First-principles data

Zn substituting for Cu in SrCuAs (P63/mmc) (1 in 8) was studied in GGA-PBEsol, where its substitution energy E$_{sub}$ equals 0.37 eV.
the (0 1 0) monoclinic ordered Rb$_{0.5}$K$_{0.5}$N$_{2}$ surface (C2/m, #12) (6.7 Å thick film) was studied in SOGGA, where its vacuum work function equals 1.30 eV.